Calculated properties

Within r²SCAN+rVV10, the 155Gd Mössbauer resonance in Gd4OsCl4 (space group C2/c) is found to have an average Mössbauer isomer shift (IS) referenced to a source in a matrix of SmPd3 of 0.28 mm/s.